BaTh2O5 (P21/c), no spin by HSE -> computed lowest direct bandgap 5.04 eV, calculated density 9.05 g cm⁻³
MgTiF6 (R-3) by HSE -> computed lowest direct bandgap 7.05 eV
Y<sub>2</sub>O<sub>2</sub>(O<sub>2</sub>) (C2/m) by r²SCAN -> computed lowest direct bandgap 4.61 eV
Bi<sub>3</sub>(TeO<sub>6</sub>)(BO<sub>3</sub>) (P6<sub>3</sub>) by HSE -> computed lowest direct bandgap 4.24 eV, calculated density 7.59 g cm⁻³, E<sub>hull</sub> (compound itself excluded from the hull) -45 meV/atom
Ag3Be8Ga2AlO14 (P-3m1) by HSE -> computed lowest direct bandgap 3.53 eV
YScSiO5 (C2/c) by HSE -> computed lowest direct bandgap 6.59 eV, calculated density 4.04 g cm⁻³, E<sub>hull</sub> (compound itself excluded from the hull) 3 meV/atom
BaY<sub>2</sub>ZrTe<sub>6</sub> (P-31m) by HSE -> computed lowest direct bandgap 1.51 eV, computed E<sub>g</sub> (with SOC) 0.91 eV
PtVB<sub>5</sub>P<sub>6</sub>O<sub>26</sub> (P2) by HSE -> computed lowest direct bandgap 2.25 eV